La substituting for Hf near the a-HfO2/a-InGaZn4O7 interface, 5-coordinated site (all O) in amorphous HfO2, 0.8 Å away from interface 1; HSE06 (remark: one site in one model; a metastable level; this method missed its lab check; includes rebonding); E − EV of amorphous InGaZn4O7 for the vertical 0 → -1 transition: 3.00 eV; reorganization energy in the final charge state, q = 0 → -1: 1.85 eV; offset ΔQ of the potential energy minima in the configuration coordinate diagram, 0/-1: 14.7 amu^½ Å